First-principles data

tetragonal Ta2CuAl5 (P4/mmm) was studied in PET-OMAD-S (machine-learned potential), where its energy of formation equals -0.22 eV/atom.

Within PBEsol, W2CuRuIr2Rh2 (C222) is found to have an energy of formation of -0.17 eV/atom.

tetragonal ZnHfN2 (I41/amd) was studied in r2SCAN, where its energy of formation equals -1.19 eV/atom.

Within RPA@r²SCAN, hexagonal gallium(II) sulfide (P63/mmc) (initial structure: NiAs type) is found to have an energy of formation of -0.45 eV/atom. Experimentally, GaS (hexagonal, P63/mmc) has a formation enthalpy of -209.2 kJ/mol (298 K).

rhombohedral Y2NS (R3m) was studied in r2SCAN, where its energy of formation equals -2.07 eV/atom.

orthorhombic Cd3SSe2 (Immm) was studied in PBEsol+D3(BJ) (remark: doubtful: it includes the strain energy of another functional's geometry), where its energy of formation equals -0.49 eV/atom.

Within r2SCAN, hexagonal NbVCN (P-6m2) is found to have an energy of formation of -0.71 eV/atom.

V2CGe (P63/mmc) was studied in rSCAN, where its energy of formation equals -0.57 eV/atom.

Within RPA@PBEsol, cubic TiNbMoCu (F-43m) (remark: doubtful: it includes the strain energy of another functional's geometry) is found to have an energy of formation of 0.01 eV/atom.

orthorhombic ordered Na2Se0.5S0.5 (Pmmn) (m/n superlattice, m = 2, n = 2) was studied in r²SCAN+D3(BJ) (remark: doubtful: it includes the strain energy of another functional's geometry), where its energy of formation equals -1.31 eV/atom.

orthorhombic In2VAsO8 (Amm2) was studied in PBEsol, where its energy of formation equals -1.79 eV/atom.

Within PBEsol, orthorhombic KY2F7 (Cmmm) is found to have an energy of formation of -3.89 eV/atom.

VW2CN2 (C2) was studied in LDA (remark: doubtful: it includes the strain energy of another functional's geometry), where its energy of formation equals -0.82 eV/atom.

Within MACE-MPA-0 (machine-learned potential), SrAgPO4 (I-4) is found to have an energy of formation of -2.28 eV/atom.

hexagonal strontium telluride (P63/mmc) was studied in HSE06 (remark: doubtful: it includes the strain energy of another functional's geometry), where its energy of formation equals -1.89 eV/atom.

Within r2SCAN, tetragonal TaRh2Ru (P4/mmm) is found to have an energy of formation of -0.50 eV/atom.